Calculated properties

low-cristobalite SiO2 (101) facet terminated by single silanols at 4.9/nm², surface O atom (bonded to H and Si, and to Al of the adsorbate; donating an H bond to O; 0.1 Å below the adsorbate-free surface's top heavy atom) beside intact adsorbed AlCl3, coverage 0.61 per nm² / r²SCAN+rVV10 / bond length O-H 0.99 Å / bond length O-Si 1.70 Å / bond length O-Al (to the adsorbate) 1.87 Å / hydrogen-bond length from H to its acceptor (donated to O) 1.93 Å